Simulation summary

a-SiO2 with OH:Si = 1:6 (Si36O75H6 cell), reaction Si-OH + H2 → Si-H + H2O of one molecule with one Si-OH bond, at one 1.62 Å bond picked as typical, with the attacked Si bonded to 4 O, and the leaving O to 1 H and 1 Si at an angle of 116° to the bond; r2SCAN on r2SCAN+rVV10 geometries (remark: not checked against measurements; the glass is a bond-switching model); energy of the molecular precursor state relative to the gas-phase molecule plus the empty glass: 0.22 eV
Si(100)-(2×1):H with one H per dimer atom, reaction Ru(dmbd)(CO)3 → Ru(dmbd)(CO)2* + CO (Ru(dmbd)(CO)3 = tricarbonyl(2,3-dimethylbutadiene)ruthenium), 1.18 nm² cell; optB88-vdW//r2SCAN+rVV10 (remark: r2SCAN+rVV10 missed its lab check on barriers); activation barrier from the adsorbed state: 1.57 eV; ΔE‡ relative to the separated reactants: 0.85 eV
Ta + Au system (two neutral atoms in free space), lowest electronic state found, classical scattering by the repulsive part of the potential, by centre-of-mass energy; scalar-relativistic r2SCAN (remark: not checked against measurements); momentum transfer cross-section σmt at a collision energy of 100 eV: 5.41 Å²; momentum transfer cross-section σmt at a collision energy of 300 eV: 3.64 Å²; momentum transfer cross-section σmt at a collision energy of 1000 eV: 2.20 Å²; momentum transfer cross-section σmt at a collision energy of 3000 eV: 1.30 Å²
gas-phase dissociative ionization e⁻ + La(iPrCp) → La + iPrCp⁺ (rearranged) + 2 e⁻; r2SCAN-D4//ωB97X-D3(BJ) (remark: not checked against measurements; a ground state's spin is unsure; an atom's spin-orbit lowering may be too small); reaction threshold energy from thermochemistry at 0 K: 10.95 eV
rutile GeO2 (No. 136), interstitial Si atom (Si_i); r2SCAN with HSE06 band edges (remark: a lower state may be missing; an unsure finite-size correction); 0–0 transition energy for hole capture starting from charge state +2: 2.33 eV; relaxation energy for hole capture in charge state +2: 1.46 eV; average phonon energy for hole capture in charge state +2: 80 meV; lower bound to the Huang-Rhys S factor for hole capture at a centre in charge state +2: 18.3; classical activation barrier to radiationless hole capture at a centre of charge +2: 0.13 eV; PL FWHM (300 K, hole capture, initial charge +2): 0.84 eV
clean (110) surface of molybdenum in comparison with amorphous Al2O3 bearing 7.2 OH per square nanometer, initial uptake of GaCl3 with no inhibitor, precursor at 10 Pa; transition-state theory on rev-vdW-DF2//r2SCAN+rVV10 (no better than guessing on published processes) (remark: this method missed its lab check on sticking probabilities; first steps on ideal surfaces, not a film's selectivity; one patch of a glass that a learned potential made; the limits are for a further step that takes 1 s or no time; the slab has a lower form; this approach missed its lab check on selectivity; uptake on Al2O3 may be too high; uptake on Mo(110) may be too high); lower limit of the common logarithm of the Mo(110)-to-Al2O3 uptake-rate ratio at 350 °C: 0.0; upper end of the range of log10(rate on Mo(110) / rate on Al2O3) for uptake at 350 °C: 1.3
bixbyite In2O3, substitutional Ni impurity at the In site (Ni_In), charge 0, spin 1/2, on the In site with 6 O at a mean 2.18 Å, about Ci symmetry, nucleus: In with 6 O at 2.11 to 2.25 Å, 3.79 Å from the atom with the most spin, mean of 2 alike; r2SCAN on HSE06 geometries (remark: the isotropic part lacks core polarization); isotropic part of the ¹¹⁵In hyperfine interaction: 18.2 MHz; axial component of the ¹¹⁵In hyperfine tensor, (A∥ − a_iso)/2: -0.24 MHz
bare Cu(111), reaction Hthd → C11H19O2* + H* (by C-H scission; Hthd = 2,2,6,6-tetramethyl-3,5-heptanedione (enol)), 1.48 nm² cell, gas at 10 Pa; transition-state theory on rev-vdW-DF2//r2SCAN+rVV10 (remark: this method missed its lab check on sticking probabilities; assumes that the H is carried off; with estimated vibrations); log10 of the net rate per site in s⁻¹ at 150 °C, ignoring competing reactions: -7.6; log10 of the net rate per site in s⁻¹ at 250 °C, ignoring competing reactions: -6.2; log10 of the net rate per site in s⁻¹ at 350 °C, ignoring competing reactions: -5.2; log10 of the net rate per site in s⁻¹ at 450 °C, ignoring competing reactions: -4.4
AlRu (No. 221), substrate-free layer, 0.78 nm thick, parallel to the (111) plane, 9 atomic layers, both faces Al-terminated, with 6.5 O atoms/nm² adsorbed in an ordered layer on the top face; r2SCAN; vertical distance of oxygen above the slab's uppermost atom: 0.94 Å; minimum distance between adsorbed O and its nearest Al neighbor: 1.73 Å; minimum distance between adsorbed O and its nearest Ru neighbor: 1.95 Å
bare Pnma-NiSi(010) (shortest cell edge along b), O atom (bonded to H and C, and to Si of the surface; donating an H bond to O) of intact adsorbed acetylacetone (enol), coverage 0.89 per nm²; PBEsol ΔSCF on r2SCAN+rVV10 geometries (remark: its lab check passed, but had no case like this; the thin slab distorts; the surface is metastable, as it has a lower form); O 1s core-level binding energy relative to EF (calibrated against one experimental peak): 533.39 eV
Ru(0001)-(2×2) with 0.25 ML of O in hcp sites, surface Ru atom (bonded to O and 9 Ru, and to O of the adsorbate; 1.1 Å below the adsorbate-free surface's top heavy atom; one of 4 alike) beside reacted O3 (split into O (on Ru) and O2 (on Ru)), coverage 0.99 per nm²; r2SCAN on r2SCAN+rVV10 geometries (remark: other products may be lower); net Bader charge of the ruthenium atom in the ground state: 0.41 e; Bader charge on core-ionised Ru, counting the hole's positive charge: 0.08 e; highest minus lowest initial-state Ru 3d5/2 core-level shift (CLS) among like atoms: 0.10 eV
amorphous Ta2O5 with 4.7 OH/nm², reaction O-H* + MoO2Cl2 → O-MoO2Cl* + HCl at a full inhibitor layer of trimethoxy(propyl)silane (bound by Si(nPr)(OMe)3 + H* → SiC5H13O2* + CH4O; 1.6 per nm²), 1.27 nm² cell; r2SCAN+rVV10 (remark: one patch of a glass that a learned potential made; the slab has a lower form); QTAIM charge of the reacting O atom at the transition state: -1.22 e; QTAIM charge of the reacting H atom at the transition state: 0.56 e; QTAIM charge of the reacting Mo atom at the transition state: 2.59 e; QTAIM charge of the reacting Cl atom at the transition state: -0.67 e